Simulation summary

amorphous In-Ga-Zn oxide (In:Ga:Zn = 4:2:3), Zn atom (bonded to 4 O at 1.98 to 2.06 Å), defect-free, quenched sample 1 | HSE06 on r2SCAN geometries (remark: such values missed their lab check; a learned potential made the glass) | quadrupole coupling C_Q of ⁶⁷Zn: -12.6 MHz
B-doped silica glass with B/Si = 4/15 (simulated as Si30B8O72), one Ar atom, at one cell's bottleneck, in a ring of 8 Si and 8 O atoms, centred 2.04 Å from the nearest atom of the undisturbed glass, closest contact Ar to O 2.73 Å | rev-vdW-DF2 on r2SCAN+rVV10 geometries (remark: not checked against measurements; the glass is a bond-switching model) | barrier to permeation (highest point of the easiest path through the glass, relative to the free gas): 1.04 eV | barrier to diffusion (highest point of the easiest path through the glass, relative to the lowest site): 1.29 eV
amorphous InGaZnO4 film surface with an areal OH density of 6.9/nm², reaction [C4H9S]* + Ru(EtCp)2 → EtCp* + [C4H9S]Ru(EtCp) (Ru(EtCp)2 = bis(ethylcyclopentadienyl)ruthenium) at a full inhibitor layer of butanethiol (bound by BuSH + OH* → C4H9S* + H2O; 5.2 per nm²), less one molecule per cell,, 1.16 nm² cell | HSE06-D3(BJ)//r2SCAN+rVV10 (remark: not checked against measurements; a lower path may exist; from a constrained structure, not a true saddle; one patch of a glass that a learned potential made; the slab has a lower form) | transition-state energy (relative to the separated reactants): 4.37 eV | activation barrier (from the adsorbed state): 5.11 eV
Hf0.5Zr0.5O2:Ge (Pca2₁, Ge on 6.25% of cation sites), (001) film at 0% biaxial strain, one quasi-random Hf15Zr15Ge2O64 cell | PBEsol (remark: not checked against measurements) | lattice constant a: 5.267 Å | lattice constant b: 5.014 Å | lattice constant c: 5.045 Å
H3O⁺-assisted HF attack on SiH3–NHSiH3 (molecular model of hydrogen-rich SiN_x or polysilazane) in water with cleavage of the Si–N bond, 3 further explicit waters, etchant at 1 mol/L, its parts already together, associative path | r2SCAN-D4/SMD//B3LYP-D4 (remark: this method missed its lab check; the change with temperature is unreliable; ωB97M-V's Si-N barriers are far below those from measured etch rates) | log10 of the Eyring rate per bond in s⁻¹ (80 °C, 1 mol/L of preassociated etchant): 6.7
otherwise Cl-covered Si(001)-2×1, reaction SiCl2(g) → SiCl2* (addition to dangling bonds; the Si atom bridges the two sites) at the two atoms of one dimer (bare Ge and bare Ge), 2.36 nm² cell | r2SCAN+rVV10 (remark: one of the step's bonds has already formed) | zero-point correction to the adsorption energy before reaction: 0.05 eV
dissociative ionization of gaseous WClBr3 into WBr3 + Cl⁺ + 2 e⁻ by electron impact | PBE0-D3(BJ)//ωB97X-D3(BJ) (remark: not checked against measurements) | thermochemical threshold energy at 0 K: 16.88 eV
gas-phase reaction ZnCl(NiPr2) → ZnCl(NHiPr) + propene | transition-state theory on PBE0-D3(BJ) (remark: not checked against measurements) | log10 of the high-pressure rate constant in s⁻¹ (200 °C): -15.8 | log10 of the high-pressure rate constant in s⁻¹ (300 °C): -10.7 | log10 of the high-pressure rate constant in s⁻¹ (400 °C): -7.2